DFT results

Au_Si in the vicinity of the Si4O5N2/Si(001) interface, d_int = 3.4 Å (in Si, from interface #1) by TASK (remark: one site in one model; one charge is only metastable) -> +1/0 trap level above the silicon valence band edge -0.10 eV, -1/-2 trap level above the silicon valence band edge 1.15 eV
Si3≡Si• center with its central Si replaced by B near the interface between HfSiO4 and Si(001), in the silicon layer, 0.6 Å away from interface 2 with HfSiO4, bottom (001) face by r2SCAN meta-GGA (remark: one site in one model; the same calculation in HSE06 missed its lab check) -> 0/-1 trap level above the silicon valence band edge 0.72 eV